compound & space group & theory & result \\
\hline
triclinic Pb16MnZr15O48 & P1 & r²SCAN & ΔHf -2.6 eV atom⁻¹ \\
tetragonal Hf2GeSb3 & P-4m2 & r²SCAN, Reuss's bound at 300 K & r2SCAN-calculated K_Reuss at 300 K 95.3 GPa \\